Calculated properties

Crystal; Symmetry; Case; expt.; Theory; Result
Nb2SnSeS4; P21/c; -; -; r2SCAN+rVV10; volume 22 Å³/atom
Al2SiO5; C2/m; -; Al2SiO5 (andalusite, Pnnm): density 3.2 g/cm³ (approximate); r2SCAN; "density 3.69 g/cm³; energy above competing phases 209 meV/atom; cohesive energy 6.25 eV/atom"
PdSbP(100) slab; P213; sites: 2; -; RPA, on RPBE's structures; adsorption energy of CO in the RPA -0.03 eV
orthorhombic lanthanum gallate; -; ion: O, by: vacancy, directions: 1; -; a search for hops corrected in HSE06 (with a learned potential, which alone relaxed some or all structures); migration barrier for O by vacancies along the easiest path, by HSE06 0.35 eV
In4IrSr; Pmma; -; -; r2SCAN; formation energy -0.5 eV/atom
Cs2PbS3; P-1; -; -; r2SCAN; net magnetic moment 0.0 μB/atom
Ho14Si3As13; P-3m1; -; -; r2SCAN; bulk modulus 85 GPa
ordered W0.75Mo0.25; Fm-3m; -; -; r2SCAN; net magnetic moment 0.0 μB/atom